Simulation summary

Crystal & Case & Method & Remark & Reaction barrier referenced to the separately adsorbed reactants [eV] \\
\hline
the reaction CF3C(O)2CHC(CF3)O* + O* → CF3C(O)2CC(CF3)O* + OH* on Ir(100) & - & optB88-vdW//rev-vdW-DF2 & the same calculation in rev-vdW-DF2 missed its lab check & 1.08 \\
the reaction ZrI4* + H* → ZrI3* + HI* on Al-terminated D023-ZrAl3(110) & - & r²SCAN+rVV10//rev-vdW-DF2 & the same calculation in rev-vdW-DF2 missed its lab check; the saddle is only one stage's, and another may be higher; DFT didn't follow the whole path & 2.36 \\
reaction Ru(acac)2(CO)2* + O* → Ru(acac)(CO)2* + CH3C(O)2CHC(CH3)O* on Ru(10-15) & acac: acetylacetonate & rev-vdW-DF2 & this method missed its lab check; the barrier may be far too high, as the path may not begin at the reactant's lowest pose; DFT didn't follow the whole path & 1.64 \\
reaction MoCl5(a) + Si(a) → MoCl4(a) + SiCl(a) on Mo/Si-terminated (110) tetragonal MoSi2 & - & r²SCAN+rVV10//rev-vdW-DF2 & the same calculation in rev-vdW-DF2 missed its lab check & 0.79 \\
reaction Mo((CH3)3CN)2Cl* + Al(CH3)3Cl* → Mo((CH3)3CN)2(CH3)Cl* + Al(CH3)2Cl* on Mo(110) & - & optB88-vdW//rev-vdW-DF2 & the same calculation in rev-vdW-DF2 missed its lab check; a pose with a barely broken bond is lower; the path may rise further; a lower minimum lies just before the saddle; only an estimate, as no saddle converged; further bonds break past the saddle & 0.42 \\
reaction Cu(P(CH3)3)(Cp)* + H* → Cu(P(CH3)3)* + CpH* on Al/Cu-terminated θ-CuAl2(101) & - & r²SCAN+rVV10//rev-vdW-DF2 & the same calculation in rev-vdW-DF2 missed its lab check; a bond is so stretched that an adsorbate may be little more than its pieces; only an estimate, as no saddle converged & 0.81 \\